Crystal	Case	Method	Remark	ΔE(quintet → triplet) excluding zero-point energy [eV]
gaseous MoF(OH)	name: fluoro(hydroxo)molybdenum	B2GP-PLYP-D3(BJ)//ωB97X-D3(BJ)	-	0.60
gaseous CoO⁻	quintet, anion of: cobalt monoxide	B2GP-PLYP-D3(BJ)//ωB97X-D3(BJ)	the triplet is spin-contaminated, so the true gap may differ much; a ground state's spin is unsure	0.33
gaseous Ru(OMe)⁻	quintet, anion of: methoxoruthenium	r²SCAN-D4//ωB97X-D3(BJ)	the triplet is spin-contaminated, so the true gap may differ much; a ground state's spin is unsure	0.23